A surface Hf atom (bonded to 4 O and 2 F, and to O of the adsorbate; 1.0 Å below the adsorbate-free surface's top heavy atom) beside intact adsorbed HCOOH on HfO2(001) (monoclinic, fluorinated, bridging F: 7.6 nm⁻²) (adsorbed at an areal density of 0.95/nm²) was studied in PBEsol ΔSCF on r2SCAN+rVV10 geometries (remark: its lab check passed, but had no case like this; one of several forms of this termination; the surface is metastable, as it has a lower form; its calibration, in a metal, may not carry over; less sure for a transition metal in a compound), where its Hf 4f7/2 BE (vs. E_vac of the adsorbate-free surface, one-point calibration to experiment) equals 22.48 eV.